r2SCAN run on YScZn4 (F-43m, cubic) finished: real part ε_1 of the complex permittivity for 633 nm light = -9.2, imaginary relative permittivity (2nk) at 633 nm = 13
r2SCAN run on Zr4InSnN2 (P-6m2, hexagonal) finished: real part ε_1 of the complex permittivity for 633 nm light = 2.2, imaginary relative permittivity (2nk) at 633 nm = 21
r2SCAN run on La3Pd7Ag2 (R-3m, rhombohedral) finished: real part ε_1 of the complex permittivity for 633 nm light = -1.4, imaginary relative permittivity (2nk) at 633 nm = 21
r2SCAN+rVV10 run on La6Te3SeS2 (C2/m, monoclinic) finished: real part ε_1 of the complex permittivity for 633 nm light = -0.74, imaginary relative permittivity (2nk) at 633 nm = 2.9
r2SCAN run on Y3Ni2 (Cmmm, orthorhombic) finished: real part ε_1 of the complex permittivity for 633 nm light = -4.9, imaginary relative permittivity (2nk) at 633 nm = 19
r2SCAN run on CaNiIrP2 (I-4m2, tetragonal) finished: real part ε_1 of the complex permittivity for 633 nm light = 1.5, imaginary relative permittivity (2nk) at 633 nm = 14
r2SCAN run on Y2Ir2Zn (C2/c, monoclinic) finished: real part ε_1 of the complex permittivity for 633 nm light = 1.3, imaginary relative permittivity (2nk) at 633 nm = 19
r2SCAN run on CaYAg2 (P4/mmm, tetragonal) finished: real part ε_1 of the complex permittivity for 633 nm light = -2.8, imaginary relative permittivity (2nk) at 633 nm = 5.2